Computed values

NbCl5 adsorbed on bare Ge(100), with buckled dimers (p(2×2)) (coverage 0.78 per nm², intact) was studied in r2SCAN+rVV10 (remark: partly dissociated, with a bond stretched by over 18%), where its surface distortion energy equals 0.42 eV, its molecular deformation energy on adsorption equals 1.52 eV, its interaction term of the adsorption energy, with adsorbate and surface in their deformed geometries equals -3.86 eV, its non-local van der Waals contribution to the adsorption energy equals -0.46 eV, its change in zero-point energy upon adsorption equals 0.01 eV and its maximum harmonic frequency of the adsorbate equals 412 cm^-1.
A substitutional As impurity at the Zr site (AsZr) in monoclinic zirconium(IV) oxide (charge +1, atom: O with 1 As at 1.87 Å and 2 Zr at 2.11 Å, 1.9 Å from the defect) was studied in HSE06 ΔSCF on r2SCAN geometries (remark: such values missed their lab check), where its oxygen 1s core-electron binding energy minus its value at the same site in the defect-free lattice equals 0.88 eV and its O 1s BE shift referenced to the mean over O sites in the pristine host equals 0.63 eV.
Within HSE06 on r2SCAN geometries, an O atom (bonded to 1 In, 1 Ga and 1 Zn; 3.22 Å from the defect) at interstitial H (charge -1; as a hydroxyl; nearest metals Ga at 2.3 Å, In at 2.7 Å, In at 2.7 Å, Zn at 3.1 Å and In at 3.2 Å) in amorphous In-Ga-Zn oxide (In:Ga:Zn = 3:1:2) (remark: such values missed their lab check; a learned potential made the glass; metals trap two of the electrons, and in HSE06 such forms are almost never as stable as charge +1; includes a lasting rearrangement of the glass) is found to have an oxygen-17 quadrupolar coupling C_Q of 3.55 MHz.
The reaction RuCp2 → C10H9Ru* + H* (by C-H scission; RuCp2 = bis(cyclopentadienyl)ruthenium) at a full inhibitor layer of butanethiol (bound by BuSH → C4H9S* + ½ H2; 5.7 per nm²), less one molecule per cell, on clean (0001) facet of Ru (A = 1.57 nm², P = 10 Pa) was studied in transition-state theory on rev-vdW-DF2//r2SCAN+rVV10 (remark: not checked against measurements; an unconfirmed saddle; assumes that the H is carried off; with estimated vibrations), where its log10 of the net rate per site in s⁻¹ at 150 °C, ignoring competing reactions equals -10.0, its log10 of the net rate per site in s⁻¹ at 250 °C, ignoring competing reactions equals -8.2 and its log10 of the net rate per site in s⁻¹ at 350 °C, ignoring competing reactions equals -6.9.
An O atom (bonded to 2 In and 1 Zn; to 3 In and 1 Zn without the defect; 2.82 Å from the defect) at interstitial H (charge -1; as H on metal; nearest metals Zn at 1.6 Å, In at 1.9 Å, In at 2.9 Å, Zn at 3.1 Å and In at 3.5 Å) in a-In-Zn-O (cation ratio In:Zn = 5:1) was studied in HSE06 on r2SCAN geometries (remark: such values missed their lab check; a learned potential made the glass; usually not the lowest form at this charge), where its oxygen-17 quadrupolar coupling C_Q equals 3.92 MHz.
the cleavage of the Si–Si bond in the Si cluster model SiH2(SiH3)-SiH3 by aqueous OH⁻ (explicit solvation by 3 further H2O, 1 mol dm⁻³ etchant, by an associative mechanism) was studied in r2SCAN-D4/SMD//B3LYP-D4 (remark: this method missed its lab check), where its ΔG of the reactant complex vs. separated reactants (25 °C) equals 31.3 kJ/mol, its activation free energy from the separated reactants to the first transition state (Si–O bond formation) at 25 °C equals 48.3 kJ/mol, its ΔG for forming the first intermediate, an adduct, from the separate reactants at 25 °C equals 37.5 kJ/mol, its free energy of the second transition state (Si–Si bond breaking) with respect to the isolated reactants at 25 °C equals 56.4 kJ/mol, its Gibbs free energy of the second intermediate (bond cleaved, new group on the central atom) relative to the separated reactants at 25 °C equals 39.7 kJ/mol and its G(product complex) − G(separated reactants) at 25 °C equals -57.6 kJ/mol.
Within HSE06, fluorite-type cobalt disilicide (remark: not checked against measurements) is found to have a combined area of the spin-up and spin-down Fermi surfaces of 32.9 Å⁻², an average Fermi velocity of 9.98 ×10⁵ m/s and a density of states at the Fermi level of 0.261 states/(eV atom).
Within r2SCAN+rVV10 with PBEsol's Born charges and ε∞, RP-phase Sr2TiO4 ((001) film at +3% biaxial strain, space group Fmm2, the ideal Ruddlesden-Popper cell's axes a ≤ b, single domain at 0 K and fixed strain) (remark: this method missed its lab check; functionals give different space groups; the cell is polar, so this may be a frozen ferroelectric's response) is found to have a directionally averaged static relative permittivity εr of 81.7, a static dielectric constant perpendicular to the film of 16.2, a static dielectric constant along a of 114, a static dielectric tensor component εbb of 114 and a zero-frequency relative permittivity for E ∥ c of 16.2.